| Compound | Symmetry | Theory | Remark | Mean electron effective mass [m_e] |
|---|---|---|---|---|
| Al3InSi2S2 | C2 | LDA | - | 0.42 |
| Ag2WSe4 | I-42m | rev-vdW-DF2 | doubtful | 1.19 |
| H4MgCdO4 | P1 | mTASK | - | 0.44 |
| Cs2AgF5 | P4/mmm | HSE06 | doubtful | 2.91 |
| Lu2BiPO6 | R3m | AK13 | doubtful | 1.88 |
| InAl2PAs2 | I-4m2 | PBEsol | - | 0.11 |
| Pb3Zn2S2Te3 | Cm | r2SCAN | doubtful | 0.43 |
| Al3GaGeAs2Se | Cm | r2SCAN | - | 0.35 |
| CsKOsO4 | I-4 | r2SCAN+D3(BJ)-ATM | - | 3.61 |
| Ca3Sn2PbSe6 | C2/m | HSE06 | doubtful: the gap is so narrow that the bands may be inverted | 0.08 |
| Rb2KIrO6 | Fm-3m | PBEsol | - | 1.09 |
| Ca6ZrSe2S6 | Fm-3m | r2SCAN | - | 0.68 |
| KIrSe2 | R3m | PBEsol | - | 0.33 |
| CdZn3SeTe3 | Pmm2 | r2SCAN+rVV10 | - | 0.11 |
| ordered Zr0.25Ti0.75S2 | R-3m | GFN1-xTB (tight binding) | doubtful: the gap is so narrow that the bands may be inverted | 1.34 |
| TaRuP | F-43m | PBEsol | - | 0.29 |